Computed values

KNa2B3O6 [C2/c, #15] by r²SCAN => theoretical density 2.47 g/cm³, formation energy ΔE_cp relative to the most competing phases 17 meV atom⁻¹, energy of cohesion 5.65 eV per atom
ThTe2I2 [P-1, #2] by vdW-DF3-opt2 => theoretical density 6.22 g/cm³, formation energy ΔE_cp relative to the most competing phases 9 meV atom⁻¹
beta-Li3PO4 by r²SCAN => theoretical density 2.51 g/cm³, formation energy ΔE_cp relative to the most competing phases -151 meV atom⁻¹, energy of cohesion 5.02 eV per atom [observed: density 2.46 g/cm³ (lithiophosphate, measured specific gravity)]
Sr2Rh3Pd [R-3m, #166] by GGA-PBEsol => theoretical density 8.75 g/cm³, DOS at E_F 1.03 per eV per atom
CaYTe2 [P4/mmm, #123] by r2SCAN+rVV10 => theoretical density 5.32 g/cm³, formation energy ΔE_cp relative to the most competing phases 33 meV atom⁻¹, energy of cohesion 4.61 eV per atom, DOS at E_F 0.33 per eV per atom
calcite-type AlBO3 [R-3c, #167] by r²SCAN => theoretical density 3.61 g/cm³, formation energy ΔE_cp relative to the most competing phases 2 meV atom⁻¹, energy of cohesion 6.60 eV per atom
CsCdIBr2 [P4/mmm] by r2SCAN+rVV10 => theoretical density 4.92 g/cm³, formation energy ΔE_cp relative to the most competing phases 35 meV atom⁻¹, energy of cohesion 2.65 eV per atom
Zn2GeMo2O8 [P63cm] by r²SCAN => theoretical density 6.21 g/cm³, formation energy ΔE_cp relative to the most competing phases 9 meV atom⁻¹, energy of cohesion 5.05 eV per atom
BaAlSi [P-6m2, #187] by rev-vdW-DF2 => theoretical density 3.89 g/cm³, DOS at E_F 0.54 per eV per atom
RbHg2AsBr2 [Amm2] by r2SCAN+rVV10 => theoretical density 5.91 g/cm³, energy of cohesion 2.15 eV per atom
YTe [P-6m2, #187] by GGA-PBEsol => theoretical density 6.34 g/cm³, DOS at E_F 0.47 per eV per atom
V6RhGa [Pm-3, #200] by r²SCAN => theoretical density 7.43 g/cm³, energy of cohesion 4.84 eV per atom, DOS at E_F 0.99 per eV per atom
GaSbH2Cl2 [Imm2] by r2SCAN+D4 => theoretical density 3.01 g/cm³, formation energy ΔE_cp relative to the most competing phases 110 meV atom⁻¹
MoP2 [C2/m, #12] by r²SCAN => theoretical density 5.97 g/cm³, formation energy ΔE_cp relative to the most competing phases 35 meV atom⁻¹, energy of cohesion 4.66 eV per atom, DOS at E_F 0.22 per eV per atom
AuSn2Sb7 [R3m] by GGA-PBEsol => theoretical density 7.89 g/cm³, DOS at E_F 0.49 per eV per atom
Li2TlFeF6 [R-3, #148] by r2SCAN+U => theoretical density 4.81 g/cm³, formation energy ΔE_cp relative to the most competing phases 51 meV atom⁻¹